r²SCAN on HSE06 geometries run on hafnium zirconate in Pc, monoclinic, C_O-Al_Zr associate, polar orthorhombic phase, Hf and Zr in alternate (001) planes, charge 0, spin 1/2, on the O site with 1 Hf and 2 Zr at a mean 2.11 Å, about C1 symmetry, nucleus: Zr with 7 O at 2.11 to 2.29 Å, 3.09 Å from the atom with the most spin (remark: the isotropic part lacks core polarization; in a test radical the isotropic part was over 25% off the all-electron value) finished: axial ⁹¹Zr hyperfine coupling b (A∥ = a + 2b) = -1.13 MHz
DD-PBE0 on HSE06 geometries run on monoclinic zirconium(IV) oxide, F_i-F_O associate, charge -1, spin 1/2, on the O site with 3 Zr at a mean 2.09 Å, about C1 symmetry, nucleus: Zr with 7 O at 2.07 to 2.32 Å, 3.37 Å from the atom with the most spin (remark: hardly checked against measurements for such a metal; the orbital term is left out, and may be large; the isotropic part lacks core polarization) finished: axial ⁹¹Zr hyperfine coupling b (A∥ = a + 2b) = 2.44 MHz